Calculated properties

Crystal, Space group, Theory, Hole mass (harmonic mean over directions) [m_e]
tetragonal Cs2TaOI5, #107, PBEsol, 0.725
Hg3Zn3S2Se4, P3m1, TASK, 0.346